Calculated properties

With HSE06, we obtain for AuBSe2 (I-42d, #122) a theoretical smallest direct gap of 1.661 eV and a median energy of the optical transitions of 5.278 eV.
Calculations on Hf2Ti4NiSb (Pm) with r2SCAN yield a shortest distance from Ti to its first shell of neighbours of 2.462 Å and a longest distance from Ti to its first shell of neighbours of 3.237 Å.
Calculations on HfTiN2O (I4mm) with LDA+U (remark: doubtful) yield a hole mass (harmonic mean over directions) of 0.547 m_e.
Calculations on Zr4PbC2Se (P-6m2, #187) (using the Zr4SnC2Se cell parameters) with vdW-DF3-opt2 yield a density of states within about 0.2 eV of the Fermi level of 0.361 states/eV per atom.
Calculations on Pt5NiZn4 (P4/mmm, #123) with SCAN yield a density of states within about 0.2 eV of the Fermi level of 0.360 states/eV per atom and a largest spin moment on one atom of 1.051 μB.
With PET-OMat-S (machine-learned potential), we obtain for HfZr3Mo2Si4 (Amm2) a volume of 17.1 Å³ per atom.
With r2SCAN, we obtain for NaCa2Ga4 (Immm) (-0.75% biaxial strain in the (100) plane) a density of states within about 0.2 eV of the Fermi level of 0.379 states/eV per atom and a mean in-plane stress, positive in tension of -0.572 GPa.
Calculations on Hf2ZrO (Cc) (+0.5% biaxial strain in the (001) plane) with r2SCAN yield a volume of 17.5 Å³ per atom.